DFT results

* PtAl2, (110) film, film thickness ~8 Å: WC DOS within ~0.2 eV of E_F 0.436 states/eV per atom
* CdHgTe2 (R3m), (11-20) surface, 4.6 Å film: WC electron affinity (EA) 3.31 eV
* ordered GaP0.5As0.5 (#31), (100)-oriented surface, slab thickness = 5.9 Å: revPBE+D3(BJ) electron affinity (EA) 4.33 eV
* PdNi (#166), (10-10)-oriented surface, slab thickness = 6.1 Å: PBEsol γ_surf 2.03 J m-2
* ordered GaTe0.5Se0.5, sheet: PBE (remark: doubtful) E_vac − E_VBM 5.03 eV
* Ge4H, sheet, with Cl for the outermost H: PBE work function 5.88 eV
* rocksalt TiN (#225), (001)-oriented surface, slab thickness = 10.5 Å: MEAM (force field) γ_surf 2.30 J m-2
* MgCo6Si6 (#191): LDA DOS within ~0.4 eV of E_F 0.482 states/eV per atom